Computed values

[DFT-PBEsol] ordered Sc₀.₅In₀.₂₅Al₀.₂₅N (P3m1): harmonic mean of the directional hole effective masses = 0.614 m_e, GH = 49.87 GPa, Hill-averaged Young's modulus = 134.5 GPa, elastic tensor component C11 = 240.9 GPa, elastic tensor component C12 = 129.4 GPa
[DFT-PBEsol] K₄BaSnSe₂Te₂ (Pm): harmonic mean of the directional hole effective masses = 1.251 m_e, GH = 4.75 GPa, Hill-averaged Young's modulus = 12.40 GPa, Poisson's ratio (Hill) = 0.304, polycrystalline longitudinal sound velocity = 2.308 km/s
[DFT-PBEsol] LiScSSe (Cc) (remark: doubtful): harmonic mean of the directional hole effective masses = 2.966 m_e
[DFT (r2SCAN)] ordered Mg₀.₂₅Zn₀.₂₅Cd₀.₅Te₀.₂₅Se₀.₇₅ (Cm): harmonic mean of the directional hole effective masses = 0.341 m_e, maximum phonon frequency at Γ (simulation cell) = 297.7 cm⁻¹, energy of mixing ΔE_mix (reference states: MgZnCd₂Te₄ and MgZnCd₂Se₄, both in space group Cm) = 31.49 meV atom⁻¹
[DFT (r2SCAN)] ordered Cs₀.₂₅K₀.₇₅HO (P1) (remark: doubtful): harmonic mean of the directional hole effective masses = 2.896 m_e
[DFT (r2SCAN)] LiIrS₂ (P3m1): harmonic mean of the directional hole effective masses = 0.987 m_e
[DFT-PBEsol] ordered HgIn₀.₅Al₀.₅F₂ (P1): harmonic mean of the directional hole effective masses = 0.147 m_e, GH = 2.57 GPa, Hill-averaged Young's modulus = 6.98 GPa, Poisson's ratio (Hill) = 0.355, polycrystalline longitudinal sound velocity = 1.425 km/s
[DFT (r2SCAN)] Zn₂As₃Br (C2/c): harmonic mean of the directional hole effective masses = 0.571 m_e
[r2SCAN+D3(BJ)] ScSiSe₃ (R3̄) (remark: doubtful: two programs disagree under rVV10): harmonic mean of the directional hole effective masses = 2.196 m_e
[r2SCAN+D3(BJ)] Li2BeSnSe4 (I-4): harmonic mean of the directional hole effective masses = 0.538 m_e
[DFT-PBEsol] Rb₂TeCl₆ (I4/m) (remark: doubtful): harmonic mean of the directional hole effective masses = 2.034 m_e
[DFT-PBEsol] MgCu₂Se₂ (R3̄m) (remark: doubtful: the gap is so narrow that the bands may be inverted): harmonic mean of the directional hole effective masses = 0.083 m_e